Crystal; Theory; Specific resistance [fΩ m²]
Ru (11-24) grain boundary; r2SCAN (our DFT code, on a learned potential's structure); 0.685
(11-24) Ru GB with C solute in interstitial void 3; r2SCAN (CP2K, on a learned potential's structure, mesh ang: 27, transmission mesh ang: 130); 0.646
Σ5(310) boundary in molybdenum with O occupying interstice 3, C replacing the loosely packed host atom and O replacing the tightly packed one; r2SCAN (our DFT code, on a learned potential's structure, cutoff ev: 600, lead ang: 28, mesh ang: 42, transmission mesh ang: 260); 2.463
Σ3(111) molybdenum grain boundary with carbon segregated to interstitial site 1; r2SCAN (CP2K, on a learned potential's structure, mesh ang: 28, transmission mesh ang: 130); 1.087
Cu Σ27(115) GB (form 2) + S_i (site 3); r2SCAN (CP2K, on a learned potential's structure, mesh ang: 29, transmission mesh ang: 130); 0.658